Computed values

When a (0001) slab of Au2InGa2 intermetallic (space group P63/mmc, No. 194) (6.6 Å thick layer) is calculated with PBE, the mean distance to the nearest neighbour is 2.634 Å, the distance between the film's outermost nuclei is 4.309 Å and the shortest distance between two atoms is 2.567 Å.
We ran PBE on the KS2Sb(001) surface (space group C2/c, No. 15) (11.9 Å thick layer) and found that its mean distance to the nearest neighbour is 2.630 Å, its distance between the film's outermost nuclei is 9.250 Å and its shortest distance between two atoms is 2.368 Å.